DFT results

At the r²SCAN+rVV10 level, AlMe2Cl adsorbed on GaAs(100)-(2×2), ending in As dimers with one H each (molecular adsorption, coverage 0.78 nm⁻²) shows a shortest interfacial Al-As bond, adsorbate Al to substrate As of 2.59 Å, a largest change in d(Al–Cl) from the free to the adsorbed molecule of 0.091 Å and a largest change in d(Al–C) from the free to the adsorbed molecule of 0.026 Å.